RPBE gives molybdenum at the coincidence-lattice interface between the (111) face of Rh and the (001) face of TiN (one solute atom per 1.00 nm², with TiN strained 2.4% and -0.8% to fit a 16:11 surface-cell match at 4.3° rotation) (remark: the same calculation in r2SCAN missed its lab check; an idealized interface, with no sites tried inside the TiN) a Δ(2γ_int) per solute atom in the Rice-Wang model, solute on the TiN fracture surface (negative = embrittling) of 5.12 eV.

RPBE gives Y at the bcc Mo Σ17 (530)[001] symmetric tilt grain boundary (area per solute atom of 0.87 nm²) (remark: only its sign in r2SCAN was checked against measurements) a change in Griffith work of interfacial separation per solute atom (Rice-Wang, negative if embrittling), solute at the energetically preferred site on either fracture surface of -1.96 eV.

r²SCAN predicts that interstitial C at the Al$_{3}$Sc(111)/N-terminated TiN(111) coincidence interface (one solute atom per 0.87 nm², with TiN strained -3.4% and -3.4% to fit a 1:4 surface-cell match at 0° rotation) (remark: this method missed its lab check; an idealized interface, with no sites tried inside the TiN; the conductor would break within itself first) has a Δ(2γ_int) per solute atom in the Rice-Wang model, solute on the Al$_{3}$Sc fracture surface (negative = embrittling) of -0.55 eV and a change in interfacial work of separation ΔW$_{sep}$ per area, solute on the Al$_{3}$Sc side after fracture of -0.10 J/m^2.

PBEsol predicts that Re at the coincidence interface of Cu(111) with Si-terminated 3C-SiC(111) (one solute atom per 0.72 nm², matched at 13:9 surface cells, rotated by 13.9°, SiC strained by -1.4% and -1.4%) (remark: the same calculation in r2SCAN missed its lab check; an idealized interface, with no sites tried inside the SiC; the conductor would break within itself first) has a ΔW$_{sep}$ per solute atom (Rice-Wang), solute on the Cu fracture surface, negative for embrittlement of 1.10 eV.

PBEsol gives Fe at the Mo/β-Si$_{3}$N$_{4}$ coincidence phase boundary, (110) plane of Mo against (0001) plane of β-Si$_{3}$N$_{4}$ (one solute atom per 1.05 nm², with Si$_{3}$N$_{4}$ strained 3.6% and 1.5% to fit a 15:2 surface-cell match at 19.5° rotation) (remark: the same calculation in r2SCAN missed its lab check; an idealized interface, with no sites tried inside the Si3N4; the fracture surfaces are metastable) a ΔW$_{sep}$ per solute atom (Rice-Wang), solute on the Mo fracture surface, negative for embrittlement of 0.78 eV.

RPBE gives Pt at the Cu(111)/TaN(0001) coincidence interface with N-terminated WC-type TaN (one solute atom per 0.66 nm², with TaN strained -0.6% and -0.6% to fit a 4:3 surface-cell match at 30° rotation) (remark: the same calculation in r2SCAN missed its lab check; an idealized interface, with no sites tried inside the TaN; the fracture surfaces are metastable) a Δ(2γ_int) per solute atom in the Rice-Wang model, solute on the TaN fracture surface (negative = embrittling) of 1.39 eV.

RPBE gives F-doped Σ7 (0001) twist grain boundary in hcp Ru (area per solute atom of 1.33 nm²) (remark: only its sign in r2SCAN was checked against measurements) a change in Griffith work of interfacial separation per solute atom (Rice-Wang, negative if embrittling), solute at the energetically preferred site on either fracture surface of -3.45 eV.

r²SCAN predicts that C solute at the CSL-matched Cu(111)‖Mo(110) interface (1 solute per 1.11 nm², 10:8 surface unit cell match, twist angle 5.3°, Mo strain 0.3% and -1.7%) (remark: this method missed its lab check; an idealized interface, with no sites tried inside the Mo; the conductor would break within itself first) has a ΔW$_{sep}$ per solute atom (Rice-Wang), solute on the Mo fracture surface, negative for embrittlement of -0.76 eV and a W$_{sep}$(segregated) − W$_{sep}$(clean), solute on the Mo free surface of -0.11 J/m^2.

r²SCAN gives H_i at the NiAl(110)/w-AlN(000$\bar{1}$) (N-terminated) commensurate interface (one solute atom per 0.93 nm², with AlN strained 3.7% and -2.7% to fit a 8:11 surface-cell match at 12.4° rotation) (remark: this method missed its lab check; an idealized interface, with no sites tried inside the AlN; the conductor would break within itself first) a Δ(2γ_int) per solute atom in the Rice-Wang model, solute on the NiAl fracture surface (negative = embrittling) of -0.42 eV and a change in interfacial work of separation ΔW$_{sep}$ per area, solute on the NiAl side after fracture of -0.07 J/m^2.

PBEsol predicts that Mg at the Σ3 (111)[1-10] symmetric tilt grain boundary in fcc Rh (one solute atom per 0.75 nm²) (remark: only its sign in r2SCAN was checked against measurements) has a change in Griffith work of interfacial separation per solute atom (Rice-Wang, negative if embrittling), solute at the energetically preferred site on either fracture surface of -0.69 eV.

RPBE predicts that Zr at the Cu(001)/TiN(001) coincidence interface (one solute atom per 0.83 nm², with TiN strained 1.5% and 1.5% to fit a 13:9 surface-cell match at 33.7° rotation) (remark: the same calculation in r2SCAN missed its lab check; an idealized interface, with no sites tried inside the TiN) has a ΔW$_{sep}$ per solute atom (Rice-Wang), solute on the Cu fracture surface, negative for embrittlement of 1.29 eV.

RPBE gives P-doped Σ13 (510)[001] symmetric tilt grain boundary in fcc Cu (area per solute atom of 0.98 nm²) (remark: only its sign in r2SCAN was checked against measurements) a Rice-Wang change in cleavage work per impurity atom (negative when embrittling), impurity left in place on cleavage of -0.62 eV.

r²SCAN predicts that Mn in place of Si at the Σ = 5 (310) symmetric tilt grain boundary (tilt axis [001]) in fluorite NiSi$_{2}$ (area per solute atom of 0.92 nm²) (remark: not checked against measurements; may depend strongly on the coverage; the fracture surfaces are metastable; the cut leaves faces that lie above the crystal's plain ones) has a Rice-Wang change in cleavage work per impurity atom (negative when embrittling), impurity left in place on cleavage of 0.43 eV, a change in work of separation per unit area (solute left in its as-cleaved position) of 0.08 J/m^2 and a free surface segregation energy E$_{seg}$ (bulk NiSi$_{2}$ substitutional reference, solute not moved from its as-cleaved site, exothermic negative) of 0.46 eV.

PBEsol predicts that interstitial C in the coincidence interface of NiSi$_{2}$(111), terminated by Si, with TiN(111), terminated by N (one solute atom per 0.88 nm², with TiN strained -2.8% and -2.8% to fit a 7:12 surface-cell match at 10.9° rotation) (remark: the same calculation in r2SCAN missed its lab check; an idealized interface, with no sites tried inside the TiN; the conductor would break within itself first; the fracture surfaces are metastable) has a Δ(2γ_int) per solute atom in the Rice-Wang model, solute on the NiSi$_{2}$ fracture surface (negative = embrittling) of -0.06 eV.

RPBE gives interstitial oxygen (O) at the coincident interface between Ru(0001) and tetragonal MoSi$_{2}$(110) (1 solute per 1.24 nm², 7:19 surface unit cell match, twist angle 4.2°, Ru strain 1.6% and 1.3%) (remark: the same calculation in r2SCAN missed its lab check; an idealized interface, with no sites tried inside the Ru; the conductor would break within itself first) a ΔW$_{sep}$ per solute atom (Rice-Wang), solute on the Ru fracture surface, negative for embrittlement of -2.58 eV.

PBEsol predicts that chlorine substituting for silicon at the coincidence interface of B20-structure CoSi(001) with Ta-terminated TaN(0001) of WC type (one solute atom per 1.54 nm², with TaN strained -0.5% and -1.5% to fit a 8:21 surface-cell match at 0° rotation) (remark: the same calculation in r2SCAN missed its lab check; an idealized interface, with no sites tried inside the TaN; the interface was relaxed in a higher electronic state; the conductor would break within itself first) has a Δ(2γ_int) per solute atom in the Rice-Wang model, solute on the TaN fracture surface (negative = embrittling) of -3.08 eV.

r²SCAN gives Mo solute at the CSL-matched Cu(111)‖Ru(0001) interface (1 solute per 0.72 nm², 13:12 surface unit cell match, twist angle 16.1°, Ru strain -2.7% and -2.7%) (remark: this method missed its lab check; an idealized interface, with no sites tried inside the Ru; the conductor would break within itself first) a ΔW$_{sep}$ per solute atom (Rice-Wang), solute on the Cu fracture surface, negative for embrittlement of 1.08 eV and a W$_{sep}$(segregated) − W$_{sep}$(clean), solute on the Cu free surface of 0.24 J/m^2.

PBEsol gives Ni at the coincidence interface of Rh(111) with β-Si3N4(0001) (one solute atom per 1.56 nm², matched at 25:3 surface cells, rotated by 30°, Si3N4 strained by 2% and 2%) (remark: the same calculation in r2SCAN missed its lab check; an idealized interface, with no sites tried inside the Si3N4; the fracture surfaces are metastable; includes a transfer of charge that parted faces wouldn't have) a Δ(2γ_int) per solute atom in the Rice-Wang model, solute on the Si$_{3}$N$_{4}$ fracture surface (negative = embrittling) of 0.89 eV.

RPBE+D4 predicts that Pnma NiSi(010) ∥ bilayer graphene coincidence interface with Al on an Ni site (a single solute atom per 1.13 nm², 4:21 in-plane cell ratio, misoriented by 12.6°, graphene strained 2.4%/1%) (remark: the same calculation in r2SCAN missed its lab check; an idealized interface, with no sites tried inside the graphene; its dispersion energy is unsure; its electronic state is unsure) has a Δ(2γ_int) per solute atom in the Rice-Wang model, solute on the NiSi fracture surface (negative = embrittling) of -0.08 eV.

r²SCAN predicts that Sn at the coincidence interface of Mo(110) with Ta-terminated WC-type TaN(0001) (one solute atom per 1.05 nm², matched at 15:14 surface cells, rotated by 0.4°, TaN strained by 1.4% and -0.7%) (remark: this method missed its lab check; an idealized interface, with no sites tried inside the TaN; the host has moments that may be an artifact) has a Δ(2γ_int) per solute atom in the Rice-Wang model, solute on the TaN fracture surface (negative = embrittling) of -1.40 eV and a change in interfacial work of separation ΔW$_{sep}$ per area, solute on the TaN side after fracture of -0.21 J/m^2.

PBEsol predicts that Ru substituting for Ti at the coincidence interface of C54 TiSi2(001) with Ti-terminated TiN(111) (1.38 nm² per solute atom, 7:19 coincidence of surface unit cells, 4.2° in-plane rotation, strain in TiN of -3.1% and -3.6%, a-axis shortest and c-axis longest) (remark: the same calculation in r2SCAN missed its lab check; an idealized interface, with no sites tried inside the TiN; the host has moments that may be an artifact; the interface was relaxed in a higher electronic state; the conductor would break within itself first) has a Δ(2γ_int) per solute atom in the Rice-Wang model, solute on the TiN fracture surface (negative = embrittling) of 2.33 eV.

PBEsol predicts that RhAl(110) / SiO$_{2}$(0001) α-quartz (O-terminated) coincidence interface containing interstitial B (one solute atom per 1.25 nm², with SiO$_{2}$ strained 0.9% and -1.1% to fit a 10:6 surface-cell match at 0° rotation) (remark: the same calculation in r2SCAN missed its lab check; an idealized interface, with no sites tried inside the SiO2; the partner has distorted; a lower structure may exist; the fracture surfaces are metastable; the conductor would break within itself first; the bare oxygen-rich face may have a lower form) has a Δ(2γ_int) per solute atom in the Rice-Wang model, solute on the RhAl fracture surface (negative = embrittling) of 0.47 eV.

r²SCAN predicts that B in an interstitial site at the (011) twin boundary of MnP-structured NiSi (area per solute atom of 0.66 nm²) (remark: not checked against measurements) has a Rice-Wang change in cleavage work per impurity atom (negative when embrittling), impurity left in place on cleavage of -0.94 eV, a change in work of separation per unit area (solute left in its as-cleaved position) of -0.23 J/m^2 and an interstitial-solute surface segregation energy, bulk NiSi reference, as-cleaved solute position (negative for favorable segregation) of -1.44 eV.

PBEsol predicts that C in place of Si at the coincidence heterointerface of tetragonal WSi$_{2}$(110) and Si-terminated zinc-blende (3C) SiC(111) (one solute atom per 0.71 nm², with SiC strained -1.7% and -2.5% to fit a 4:9 surface-cell match at 0.2° rotation) (remark: the same calculation in r2SCAN missed its lab check; an idealized interface, with no sites tried inside the SiC; a lower, rearranged form isn't counted; includes a transfer of charge that parted faces wouldn't have) has a Δ(2γ_int) per solute atom in the Rice-Wang model, solute on the SiC fracture surface (negative = embrittling) of -0.77 eV.

r²SCAN gives Al substituting for Si at the (103)[010] symmetric tilt grain boundary in C11b MoSi2 (one solute atom per 0.99 nm²) (remark: not checked against measurements) a change in Griffith work of interfacial separation per solute atom (Rice-Wang, negative if embrittling), solute at the energetically preferred site on either fracture surface of 0.43 eV, a W$_{sep}$(segregated) − W$_{sep}$(clean), solute at the lowest-energy site on either fracture surface of 0.07 J/m^2 and an E$_{seg}$^FS (substitutional in bulk MoSi$_{2}$ → lowest-energy site on either fracture surface, negative = bound) of 0.02 eV.

r²SCAN predicts that bcc W Σ3 (111)[1$\bar{1}$0] symmetric tilt grain boundary containing Al solute (area per solute atom of 0.70 nm²) (remark: only its sign was checked against measurements) has a change in Griffith work of interfacial separation per solute atom (Rice-Wang, negative if embrittling), solute at the energetically preferred site on either fracture surface of -0.99 eV and a W$_{sep}$(segregated) − W$_{sep}$(clean), solute at the lowest-energy site on either fracture surface of -0.23 J/m^2.

PBEsol predicts that Ni substituting for W at the (112)[1-10] symmetric tilt grain boundary in C11b WSi2 (one solute atom per 0.82 nm²) (remark: not checked against measurements) has a change in Griffith work of interfacial separation per solute atom (Rice-Wang, negative if embrittling), solute at the energetically preferred site on either fracture surface of -1.68 eV.

rev-vdW-DF2 predicts that C-for-Si substitutional defect at the coincidence heterointerface between C54 TiSi$_{2}$(001) and two stacked graphene sheets (area per solute 0.59 nm², surface cells matched 1:4, θ = 0.1°, ε$_{graphene}$ = -2.8% and -3.4%, a < b < c convention) (remark: the same calculation in r2SCAN missed its lab check; an idealized interface, with no sites tried inside the graphene; the fracture surfaces are metastable) has a Δ(2γ_int) per solute atom in the Rice-Wang model, solute on the TiSi$_{2}$ fracture surface (negative = embrittling) of -0.60 eV.

PBEsol predicts that C replacing Si at the coincidence interface between Si-terminated NiSi$_{2}$(111) and Si-terminated 3C-SiC(111) (one solute atom per 1.13 nm², with SiC strained 2.9% and 2.9% to fit a 9:13 surface-cell match at 13.9° rotation) (remark: the same calculation in r2SCAN missed its lab check; an idealized interface, with no sites tried inside the SiC; the conductor would break within itself first) has a Δ(2γ_int) per solute atom in the Rice-Wang model, solute on the NiSi$_{2}$ fracture surface (negative = embrittling) of 1.33 eV.

r²SCAN predicts that Ru at the coincidence interface of Cu(111) with W(110) (one solute atom per 1.11 nm², matched at 10:8 surface cells, rotated by 5.3°, W strained by -0.3% and -2.3%) (remark: this method missed its lab check; an idealized interface, with no sites tried inside the W; the conductor would break within itself first) has a ΔW$_{sep}$ per solute atom (Rice-Wang), solute on the Cu fracture surface, negative for embrittlement of 1.15 eV and a W$_{sep}$(segregated) − W$_{sep}$(clean), solute on the Cu free surface of 0.17 J/m^2.

RPBE predicts that interstitial oxygen (O) at the metastable coincident interface between N-terminated WC-type TaN(0001) and Al-terminated θ-CuAl$_{2}$(001) (one solute atom per 1.08 nm², with TaN strained 0.1% and -3.7% to fit a 3:15 surface-cell match at 15° rotation) (remark: the same calculation in r2SCAN missed its lab check; an idealized interface, with no sites tried inside the TaN; the clean interface may be only metastable; a lower structure may exist; the fracture surfaces are metastable; the conductor would break within itself first) has a Δ(2γ_int) per solute atom in the Rice-Wang model, solute on the CuAl$_{2}$ fracture surface (negative = embrittling) of 0.11 eV.

RPBE predicts that S segregant at the N-terminated Ru(0001)/TiN(111) coincidence interface (one solute atom per 1.01 nm², with TiN strained 0.3% and 0.3% to fit a 16:13 surface-cell match at 13.9° rotation) (remark: the same calculation in r2SCAN missed its lab check; an idealized interface, with no sites tried inside the TiN) has a ΔW$_{sep}$ per solute atom (Rice-Wang), solute on the Ru fracture surface, negative for embrittlement of -2.67 eV.